Task: estimate the HSE06+D3(BJ) result for Ga4TeSe3 [Pm] (remark: doubtful: it includes the strain energy of another functional's geometry).
Answer: energy of mixing from GaSe and GaTe in the R3m structure 17.56 meV/atom